Simulation summary

## Cu2HgSiSSe3 [Cm], In substituting for Hg, 20% In
hybrid DFT (HSE06) results
theoretical widest gap near the Fermi level: 0.811 eV
theoretical gap between filled and empty levels: 0.000 eV

## chalcopyrite ZnSnSb2, Ta at the Sn position, 1 in 8
hybrid DFT (HSE06) results
theoretical widest gap near the Fermi level: 0.383 eV
theoretical gap between filled and empty levels: 0.383 eV
net spin moment of the cell: 0.999 μB
largest spin moment on one atom: 0.642 μB
measured: undoped ZnSnSb2 (chalcopyrite, I-42d): band gap 0.4 eV

## In2S2Se [I41md]
DSH results
theoretical widest gap near the Fermi level: 3.548 eV
theoretical gap between filled and empty levels: 3.548 eV

## Sb2OSSe [C2/m], neutral Se on the Sb site (3-fold site), 30-atom cell
r²SCAN+D4 results
theoretical widest gap near the Fermi level: 0.765 eV
theoretical gap between filled and empty levels: 0.000 eV

## Fr5CuO2Po [P4/mmm], Cl at the Po position, 1 in 4
PBEsol0 results
theoretical widest gap near the Fermi level: 1.015 eV
net spin moment of the cell: 1 μB
largest spin moment on one atom: 0.048 μB

## SiO2 [P21/c], Ga at the Si position (site 3 of 4), 1 in 16
hybrid DFT (HSE06) results
remark: doubtful: the cell isn't fully relaxed
theoretical widest gap near the Fermi level: 5.303 eV
theoretical gap between filled and empty levels: 1.933 eV
net spin moment of the cell: 1 μB
largest spin moment on one atom: 0.407 μB
measured: undoped SiO2 (phase not stated): band gap 9.0 eV (300 K)

## ordered Sn0.5Ge0.5Se, Br at the Se position (next to 2 Ge and 1 Sn) in a sheet, 1 in 16
hybrid DFT (HSE06) results
remark: doubtful: it relaxed to a cell whose proportions differ from the given one's by over 8%
theoretical widest gap near the Fermi level: 0.774 eV
theoretical gap between filled and empty levels: 0.000 eV

## La2S2Po [P-3m1]
TASK results
theoretical widest gap near the Fermi level: 2.734 eV
theoretical gap between filled and empty levels: 2.734 eV

## Pb6SSeTe4 [P1]
hybrid DFT (HSE06) results
theoretical widest gap near the Fermi level: 1.097 eV
theoretical gap between filled and empty levels: 1.097 eV

## K2NiF4-type Ca2SiO4 [I4/mmm], Ti substituting for Ca, 1 in 10
hybrid DFT (HSE06) results
theoretical widest gap near the Fermi level: 2.926 eV
theoretical gap between filled and empty levels: 2.764 eV
net spin moment of the cell: 2 μB
largest spin moment on one atom: 1.660 μB

## cotunnite HfO2 [Pnma]
HISS results
theoretical widest gap near the Fermi level: 5.854 eV
theoretical gap between filled and empty levels: 5.854 eV
measured: HfO2 (phase not stated): band gap 6.0 eV (gate oxide)

## Cd2Zn3S2Se3 [Imm2], In at the Zn position (next to 2 S and 2 Se), 1 in 9
M06-2X results
remark: doubtful: a hybrid seldom loses a moment, so this one has probably kept a false state from its start
theoretical widest gap near the Fermi level: 3.035 eV
theoretical gap between filled and empty levels: 0.000 eV
net spin moment of the cell: 0.000 μB
largest spin moment on one atom: 0.045 μB